## (100)-oriented Ni8Cu3 surface [C2/m, #12], 11.3 Å thick film
HSE06 results
average DOS within approximately ±0.2 eV of the Fermi level: 0.187 states/eV per atom
spin polarization near EF: 13.26 %
largest atomic spin magnetic moment: 1.107 μB

## inverse Heusler Mn2CoGe
r2SCAN results
average DOS within approximately ±0.2 eV of the Fermi level: 1.178 states/eV per atom
avg. Fermi velocity vF: 2.435 10⁵ m/s
spin polarization near EF: -56.87 %
largest atomic spin magnetic moment: 2.968 μB

## (100)-oriented Zr2CoGa surface [P2_1/m, #11], 10.2 Å thick film
HSE06 results
average DOS within approximately ±0.2 eV of the Fermi level: 0.359 states/eV per atom

## (001)-oriented V8AlGe2 surface [C2/m, #12], 16.8 Å thick film
r2SCAN+D3(BJ)-ATM results
average DOS within approximately ±0.2 eV of the Fermi level: 0.843 states/eV per atom

## Pt2SnBi, (001) slab, thickness ≈ 15 Å, indexed as {10-10} in the underlying hexagonal cell, P substituted for the outermost Bi
r2SCAN results
remark: doubtful
average DOS within approximately ±0.2 eV of the Fermi level: 0.519 states/eV per atom

## TaCrB4 [P6/mmm], (11-20) surface, 9.2 Å film
HSE06 results
average DOS within approximately ±0.2 eV of the Fermi level: 0.145 states/eV per atom
spin polarization near EF: 41.89 %

## (001)-oriented Zn2ZrGe2 surface [Cmcm, #63], 9.5 Å thick film
r2SCAN results
average DOS within approximately ±0.2 eV of the Fermi level: 0.441 states/eV per atom

## Ta2Nb2C3 [R-3m, #166]
PBEsol results
average DOS within approximately ±0.2 eV of the Fermi level: 0.360 states/eV per atom

## Ti2PS2 [R-3m, #166], atomically thin sheet, 2L
LDA results
average DOS within approximately ±0.2 eV of the Fermi level: 0.479 states/eV per atom

## (111)-oriented Cs2UBr6 surface [Fm-3m, #225], 19.1 Å thick film
r2SCAN results
remark: doubtful
average DOS within approximately ±0.2 eV of the Fermi level: 0.377 states/eV per atom
spin polarization near EF: 100 %

## (10-11)-oriented Ta2W3 surface [R-3m, #166], 15.0 Å thick film
r2SCAN results
average DOS within approximately ±0.2 eV of the Fermi level: 0.604 states/eV per atom

## Ir2Rh, (001) slab, thickness ≈ 11 Å, Co substituted for the outermost Rh
HSE06 results
average DOS within approximately ±0.2 eV of the Fermi level: 0.781 states/eV per atom
spin polarization near EF: 1.28 %
largest atomic spin magnetic moment: 2.284 μB